First-principles data

Q: What does rev-vdW-DF2 give for an ordered monolayer of the aminosilane C10H17NSi (O-H* + R-SiMe2(NMe2) → O-SiMe2R* + HNMe2, R = phenyl) on hydroxylated wurtzite ZnO(0001), with 5.6 bridging OH per nm² (2-molecule cell, 2.77 molecules/nm²) (remark: this kind of calculation missed its lab check; the polar slab has an unscreened field; includes a rearrangement of the surface)?
A: The monolayer thickness (from the uncoated surface's top atom to the molecules', not counting H) is 5.3 Å.

Q: What does rev-vdW-DF2 give for an ordered monolayer of the alcohol C10H5F17O (R-OH → RO* + ½ H2, R = 1H,1H,2H,2H-perfluorodecyl) on bare Co(0001) surface (1-molecule cell, 2.72 molecules/nm²) (remark: this kind of calculation missed its lab check)?
A: The monolayer thickness (from the uncoated surface's top atom to the molecules', not counting H) is 11.8 Å.